First-principles data

At the DFT (r2SCAN) level, Sr5CaAg4Zn2 (space group #12) (remark: without LO-TO splitting) shows a highest zone-center phonon frequency of 154 cm⁻¹.
At the hybrid DFT (HSE06) level, ZrCuSi2 (space group P4/nmm) (remark: without LO-TO splitting) shows a highest zone-center phonon frequency of 357 cm⁻¹.